According to rev-vdW-DF2, the band of the symmetric Si-Cl stretch of Cl bonded to Si (mixed with the skeletal bend at Si bonded to C, two Cl and O; one mode per cell) at the reacting site after the step O-H* + Si(nPr)Cl3 → O-Si(nPr)Cl2* + HCl on α-cristobalite SiO2(101) with 4.9 single silanols per nm² (1.6 nm² cell) (remark: the product may have lower forms) has a bond length averaged over the stretching bonds of 2.066 angstrom.
According to rev-vdW-DF2, the band of the Si-Cl stretch of Cl bonded to Si (mixed with the motion of the slab's own bonds; one mode per cell) at the reacting site before the step Cl* + H* → HCl(g) (with one atom from each of two neighbouring top atoms that aren't dimerised (SiH-Cl and GeH-H); each site atom also has an outer H) on H/Si(001)-(2×1) (fully covered apart from the reacting sites) (in-plane cell area of 2.4 nm²) has a bond length averaged over the stretching bonds of 2.091 angstrom.